Calculated properties

monoclinic Cu4BaO5 (C2/m) / r²SCAN / crystal density: 5.50 g cm⁻³ / energy above the convex hull of competing phases: 30 meV/atom / E_coh: 4.36 eV/atom
tetragonal SnCuTi2 (P4/nmm) / r²SCAN / crystal density: 6.99 g cm⁻³ / energy above the convex hull of competing phases: 69 meV/atom / E_coh: 4.38 eV/atom / D(EF): 0.51 per eV per atom
orthorhombic CrMo3C3 (Amm2) / r²SCAN / crystal density: 8.40 g cm⁻³ / energy above the convex hull of competing phases: 36 meV/atom / E_coh: 6.27 eV/atom / D(EF): 0.24 per eV per atom
orthorhombic InCuCa2 (Cmcm) / r²SCAN / crystal density: 4.02 g cm⁻³ / energy above the convex hull of competing phases: 50 meV/atom / E_coh: 2.94 eV/atom / D(EF): 0.42 per eV per atom